First-principles data

## MoRuGe$_{4}$ [P2$_{1}$/m]
OFR2 results
remark: doubtful: it includes the strain energy of another functional's geometry
formation energy: -0.09 eV per atom

## ZrNbSb [Pnma], (100) surface, 7.3 Å film
r2SCAN results
density of states within about 0.2 eV of the Fermi level: 0.764 states/eV per atom

## Y$_{2}$SiS [I4$_{1}$/amd], (110) surface, film thickness 9.9 Å
r2SCAN results
density of states within about 0.2 eV of the Fermi level: 0.422 states/eV per atom

## W$_{2}$Mo$_{9}$ [C2/m], (001) surface, film thickness 10.9 Å
r2SCAN results
mean distance to the nearest neighbour: 2.643 Å
distance between the film's outermost nuclei: 9.602 Å
shortest distance between two atoms: 2.570 Å

## U$_{2}$Ir$_{2}$In [P4/mbm], Sn$_\text{In}$ defect, substitution level 1/6
PBEsol results
substitution energy: -0.37 eV

## Cu (copper), Rh$_\text{Cu}$ defect, substitution level 1/27
HSE06 results
remark: doubtful
density of states within about 0.4 eV of the Fermi level: 0.196 states/eV per atom

## Y$_{3}$Ir$_{7}$B$_{2}$ [C2/m], V$_\text{B}^{×}$ defect, 36 atoms per supercell
HSE06 results
density of states within about 0.4 eV of the Fermi level: 0.605 states/eV per atom

## TiMoSeTe$_{3}$ [P3m1], V$_\text{Ti}^{×}$ defect (site 2 of 2), relative to the pure elements, supercell of 36 atoms
MACE-MPA-0 (machine-learned potential) results
remark: doubtful: it includes the strain energy of another functional's geometry
formation energy: 3.03 eV

## In$_{3}$BiS$_{2}$SeTe$_{3}$ [Imm2]
PBEsol results
formation energy: -0.20 eV per atom

## Ta$_{4}$CoAl [P4/mcc]
PBEsol results
remark: without LO-TO splitting
highest zone-center phonon: 507 cm⁻¹

## MgZrRh [Pnma], (001) surface, film thickness 16.3 Å
r2SCAN+rVV10 results
density of states within about 0.2 eV of the Fermi level: 0.667 states/eV per atom

## CaPdBi [F$\bar{4}$3m], (110) surface, film thickness 11.8 Å
PBEsol results
work function: 3.65 eV

## ordered Sc$_{0.2}$In$_{0.6}$Ga$_{0.2}$N [R3m], (11$\bar{2}$0) surface, film thickness 3.4 Å
AM05 results
remark: doubtful: it includes the strain energy of another functional's geometry
surface energy: 1.23 J/m²

## CaPtZnAl2 [I4mm], (100) surface, 8.2 Å film
PBEsol results
surface energy: 1.25 J/m²

## MoCu [P4/mmm], W substituting for Mo, 1 in 16
rev-vdW-DF2 results
density of states within about 0.4 eV of the Fermi level: 0.673 states/eV per atom

## ReO2F3 [P21/c], N substituting for O (site 2 of 2), 1 in 16
PBEsol0 results
remark: doubtful
theoretical widest gap near the Fermi level: 3.664 eV

## NiSe2 [I41/amd], (001) surface, 9.7 Å film
PBEsol results
density of states within about 0.2 eV of the Fermi level: 0.534 states/eV per atom

## VRh$_{2}$Ga [I4/mmm], Ag$_\text{Rh}$ defect, substitution level 1/16
r2SCAN results
density of states within about 0.4 eV of the Fermi level: 0.611 states/eV per atom
spin polarisation near the Fermi level: 41.86 %
largest spin moment on one atom: 0.894 μB

## V$_{2}$GeO$_{6}$ [C2/m]
PBEsol+DMFT results
largest lasting moment of a d shell in the paramagnet: 0.918 μB
largest instantaneous moment of a d shell: 1.552 μB
mass enhancement of the quasiparticles: 4.325

## BiIn$_{2}$SbTe$_{6}$ [Cm], Te$_\text{In}^{×}$ defect (site 2 of 2), relative to the pure elements, supercell of 30 atoms
rVV10 results
formation energy: 0.93 eV

## ordered Rb$_{0.5}$K$_{1.5}$NaAs [P3m1]
r2SCAN results
electron effective mass: 0.14 electron masses

## Ag$_{4}$BiSb [F$\bar{4}$3m], Ag$_\text{Sb}^{×}$ defect, 48 atoms per supercell
PBEsol results
density of states within about 0.4 eV of the Fermi level: 0.383 states/eV per atom

## Sc$_{4}$IrCo$_{2}$ [R$\bar{3}$m]
HSE06 results
density of states within about 0.4 eV of the Fermi level: 0.506 states/eV per atom

## IrCuAl$_{2}$ [Cmme], Pb$_\text{Ir}$ defect, 25% Pb-doped
LAK results
density of states within about 0.4 eV of the Fermi level: 0.285 states/eV per atom

## HfSnS$_{2}$ [R$\bar{3}$m]
AM05 results
density of states within about 0.4 eV of the Fermi level: 0.426 states/eV per atom

## Fe5SbAs3 [Imm2]
HSE06 results
theoretical band gap: 0.00 eV

## CsK$_{2}$Br$_{3}$ [Immm], (010) surface, film thickness 10.3 Å
HISS results
theoretical smallest direct gap: 5.869 eV

## Bi3As5Te6 [Pm]
PBEsol results
volume: 28.3 Å³ per atom

## SrCu$_{2}$GeS$_{4}$ [P3$_{2}$21]
DD-r2SCANH results
theoretical widest gap near the Fermi level: 2.553 eV
theoretical gap between filled and empty levels: 2.553 eV
measured: SrCu2GeS4 (trigonal): band gap 2.8 eV

## AgHgSI [Pmma]
BEEF-vdW results
formation energy: -0.27 eV per atom

## CaScSb [P4/nmm], V$_\text{Sc}^{×}$ defect, 24 atoms per supercell
HSE12s results
density of states within about 0.4 eV of the Fermi level: 0.590 states/eV per atom

## Ca$_{3}$SeC$_{3}$ [P$\bar{6}$m2], (11$\bar{2}$0) surface, film thickness 4.0 Å
r2SCAN+D3(BJ)-ATM results
theoretical band gap: 1.26 eV